Within HSE06, a Pd substitutional on Al in wurtzite aluminium nitride (space group P63mc) (charge -1, spin 1, about Cs symmetry, nucleus: Pd with 4 N at 2.13 to 2.16 Å, part of the defect and with the most spin) (remark: transition-metal guests' couplings missed their lab check; the orbital term is left out, and may be large) is found to have a ¹⁰⁵Pd isotropic hyperfine parameter a of 69.0 MHz and a b(¹⁰⁵Pd) [A∥ = a + 2b] of -11.0 MHz.